Computed values

ordered AlP<sub>0.75</sub>As<sub>0.25</sub> (R3m, rhombohedral), +0.5% [11-20] uniaxial strain by WC (remark: doubtful) → conduction-band effective mass 0.33 mₑ
defect chalcopyrite CdAl<sub>2</sub>Te<sub>4</sub> by LDA → conduction-band effective mass 0.30 mₑ
LaBi<sub>2</sub>FeO<sub>6</sub> (R3, rhombohedral) by PBE (remark: doubtful) → conduction-band effective mass 3.82 mₑ
matlockite (PbFCl), under biaxial strain of -1.5% in the (001) plane by WC → conduction-band effective mass 0.46 mₑ
Y<sub>2</sub>CdS<sub>4</sub> thiospinel, under biaxial strain of -1.5% in the (001) plane by GLLB-SC → conduction-band effective mass 0.27 mₑ
anatase HfO<sub>2</sub> (I4<sub>1</sub>/amd, tetragonal), under biaxial strain of +1% in the (001) plane by LDA → conduction-band effective mass 0.57 mₑ
ZrHfSiO<sub>6</sub> (P2, monoclinic), pressure: 0.5 GPa by PBEsol → conduction-band effective mass 0.60 mₑ
ordered Ga<sub>0.5</sub>Al<sub>0.5</sub>N (P3m1, trigonal), under biaxial strain of +2% in the (0001) plane by PBE+D3(BJ) → conduction-band effective mass 0.23 mₑ
ScPb<sub>2</sub>TaO<sub>6</sub> (Amm2, orthorhombic), under biaxial strain of +3% in the (100) plane by PBE (remark: doubtful) → conduction-band effective mass 0.47 mₑ
ordered W<sub>0.25</sub>Mo<sub>0.75</sub>S<sub>3</sub> (Pm, monoclinic) by rVV10 → conduction-band effective mass 2.16 mₑ
BaAg<sub>2</sub>ZrTe<sub>4</sub> (Cmm2, orthorhombic), pressure: 4 GPa by GLLB-SC → conduction-band effective mass 0.34 mₑ
ordered Cs<sub>0.5</sub>K<sub>0.5</sub>GeBr<sub>3</sub> (Pm, monoclinic) by r2SCAN → conduction-band effective mass 0.59 mₑ
ordered AlAs<sub>0.5</sub>P<sub>0.5</sub> (R3m, rhombohedral) by PBEsol → conduction-band effective mass 0.31 mₑ
thenardite (Na2SO4) (Fddd), -1.5% biaxial strain in the (001) plane by r2SCAN → conduction-band effective mass 0.53 mₑ
BN (Fmm2, orthorhombic), -3% [010] uniaxial strain by GFN1-xTB (tight binding) → conduction-band effective mass 0.93 mₑ
ZrCl<sub>4</sub> (P2/c, monoclinic) by PBE+D3(BJ) (remark: doubtful) → conduction-band effective mass 3.06 mₑ
In4Se3S (Pm) by PBEsol+D3(BJ) (remark: doubtful: the gap is so narrow that the bands may be inverted) → conduction-band effective mass 0.07 mₑ
ZnSiN<sub>2</sub> (R-3m, rhombohedral) by vdW-DF2 → conduction-band effective mass 0.41 mₑ
Sb<sub>2</sub>S<sub>3</sub>, sheet by r2SCAN → conduction-band effective mass 0.21 mₑ
KTlBr<sub>2</sub> (P-3m1, trigonal) by PBE → conduction-band effective mass 0.41 mₑ
K2NiF4-type Sr<sub>2</sub>SnO<sub>4</sub> (I4/mmm, tetragonal), under biaxial strain of -1% in the (100) plane by PBE+D3 → conduction-band effective mass 0.37 mₑ
ordered Sc<sub>0.5</sub>In<sub>0.5</sub>N (Pm, monoclinic) by LDA → conduction-band effective mass 0.41 mₑ
ZrSiC2 (P63mc) by PBE → conduction-band effective mass 0.46 mₑ
ScGeBiSe<sub>4</sub>, sheet by LDA → conduction-band effective mass 0.22 mₑ